Computed values

r2SCAN+U predicts that Co3Se4O10Cl2 in C2/m has a mean phonon frequency (Co) of 183 cm-1, a mean phonon frequency (Se) of 246 cm-1, a mean phonon frequency (Cl) of 186 cm-1 and a mean phonon frequency (O) of 420 cm-1.

r2SCAN+U gives the barium hafnium vanadium oxide Ba3Hf2VO9 in C2/m (at 300 K) a frequency below which heat is carried in 100 nm grains (50%) of 100 cm-1 and a frequency below which heat is carried in 100 nm grains (90%) of 285 cm-1.

PBEsol+U predicts that the copper niobium oxide CuNb2O6 in Pbcn has a static dielectric constant of 24.9. Experimentally, CuNb2O6 (phase not stated) has a static permittivity of 17.1 (ceramic, at 7.4 GHz).

DFT (r2SCAN) gives Er2Mg2Ru intermetallic in I4/mmm a resistivity rise at 300 K of 0.36 % per K, a resistivity at 77 K of 1.8 μΩ cm, a resistivity of 8nm wire along best of three axes at 300 K of 18 μΩ cm, a current weighted mean free path at 300 K of 14 nm, a Drude lifetime at 300 K of 19 fs and an electronic thermal conductivity by Wiedemann Franz at 300 K of 64 W/(m K).

DFT (r2SCAN) gives Eu2Sn2O7 in Fd-3m a vibrational free energy (50 K) of 62 meV/atom, a vibrational free energy (100 K) of 60 meV/atom, a vibrational free energy (200 K) of 50 meV/atom, a vibrational free energy (298 K) of 33 meV/atom, a vibrational free energy (600 K) of -58 meV/atom and a vibrational free energy (1000 K) of -235 meV/atom.

DFT (r2SCAN) predicts that the vanadium silicide V7Si in I4/mmm has a plasma energy of 3.8 eV, a root mean square Fermi speed of 0.22 ×10⁶ m/s, a coupling weighted logarithmic mean phonon energy of 20 meV, a coupling weighted root mean square phonon energy of 23 meV, a lambda times mean square phonon energy of 690 meV² and a phonon energy below which half of lambda lies of 20 meV.

r2SCAN+U gives the strontium cobalt tantalum oxide Sr4CoTaO8 in Cmmm (at 600 K) a frequency below which heat is carried in 100 nm grains (50%) of 79 cm-1 and a frequency below which heat is carried in 100 nm grains (90%) of 396 cm-1.

DFT (r2SCAN) predicts that CuAl3Se5 in P1 (remark: signs depend on the cell's orientation) has a Pockels coefficient (r42) of 0.41 pm/V, a Pockels coefficient (r51) of -0.37 pm/V, a Pockels coefficient (r32) of -0.30 pm/V, a Pockels coefficient (r43) of -0.29 pm/V, a Pockels coefficient (r11) of 0.21 pm/V and a Pockels coefficient (r33) of -0.09 pm/V.

r2SCAN with spin–orbit coupling gives hole carriers in gallium titanium oxide Ga4TiO8 in C2/m (remark: The holes are so heavy that they may hop rather than move in bands, which the calculation assumes) a Seebeck coefficient at 300 K (doping 1e+18 per cm³) of 710 μV/K, a Seebeck coefficient at 300 K (doping 1e+19 per cm³) of 512 μV/K, a Seebeck coefficient at 300 K (doping 1e+20 per cm³) of 316 μV/K and a Seebeck coefficient at 300 K (doping 1e+21 per cm³) of 135 μV/K.

r2SCAN+U gives the magnesium nickel oxide MgNi4O8 in R-3m a nearest neighbours (Ni–O) of 1.87 Å and a nearest neighbours (Mg–O) of 2.03 Å.

DFT (r2SCAN) gives the calcium gold oxide CaAu2O4 in I41/a (at 600 K) a frequency below which heat is carried in 100 nm grains (50%) of 67 cm-1 and a frequency below which heat is carried in 100 nm grains (90%) of 182 cm-1.

DFT (r2SCAN) predicts that Pd3In intermetallic in Pm-3m has a vibrational free energy (50 K) of 23 meV/atom, a vibrational free energy (100 K) of 17 meV/atom, a vibrational free energy (200 K) of -6 meV/atom, a vibrational free energy (298 K) of -42 meV/atom, a vibrational free energy (600 K) of -195 meV/atom and a vibrational free energy (1000 K) of -458 meV/atom.